Q: What does r2SCAN on r2SCAN+rVV10 geometries give for a C atom (in CH3O; bonded to 3 H and O) of reacted MeOH (split into CH3O (on Zr) and H (on O)) on clean monoclinic ZrO2(001) surface (surface concentration Γ = 0.93 nm⁻²) (remark: the surface is metastable, as it has a lower form; other products may be lower)?
A: The net Bader charge of the carbon atom in the ground state is 0.52 e, the Bader charge on core-ionised C, counting the hole's positive charge is -0.55 e and the ΔN_Bader of the adsorbate (core-hole state minus ground state, overestimates charge transfer) is 0.19.